Calculated properties

Calculations on Ta2Te3 (space group C2/m) (-1.5% uniaxial strain along [010], other dimensions held) with r2SCAN+D3(BJ) yield a mean distance to the nearest neighbour of 2.798 Å, a shortest distance from Te to its first shell of neighbours of 2.777 Å and a longest distance from Te to its first shell of neighbours of 2.881 Å.
With r²SCAN, we obtain for PbGeP2 (space group I-42d) (on the lattice of CdGeP2) a mean distance to the nearest neighbour of 2.351 Å and a mean distance from the Pb site to its 4 nearest neighbours of 2.700 Å.
Calculations on Hf₄MnRh₃ (space group P4/mmm) ([110] axis strained by +2.4%, remaining dimensions unchanged) with r²SCAN yield a mean distance to the nearest neighbour of 2.767 Å, a shortest distance from Hf to its first shell of neighbours of 2.752 Å and a longest distance from Hf to its first shell of neighbours of 3.294 Å.
Calculations on Ni₂InCuSn₄ (space group P-3m1) (fixed Ni₂PdCuSn₄ cell) with r²SCAN yield a mean distance to the nearest neighbour of 2.549 Å and a mean distance from the In site to its 8 nearest neighbours of 2.859 Å.